{"compound": "4H-silicon carbide", "space_group": "P63mc", "system": "molybdenum interstitial defect (Mo_i), 4H phase, neutral defects at a density of 1×10^20 cm^-3", "method": "PBEsol (partly with r²SCAN force constants) + T-matrix and Boltzmann transport", "remark": "the same calculation in r2SCAN missed its lab check; from a small supercell, whose images affect the defect strongly; the force constants are rough", "mean phonon-defect scattering rate from the force-constant change alone (2 THz) [ns⁻¹]": 0.15, "mean phonon-defect scattering rate from the force-constant change alone (3 THz) [ns⁻¹]": 0.81, "mean phonon-defect scattering rate from the force-constant change alone (4 THz) [ns⁻¹]": 3.0, "mean phonon-defect scattering rate from the force-constant change alone (6 THz) [ns⁻¹]": 53, "mean phonon-defect scattering rate from the force-constant change alone (8 THz) [ns⁻¹]": 150, "mean phonon-defect scattering rate from the force-constant change alone (12 THz) [ns⁻¹]": 180}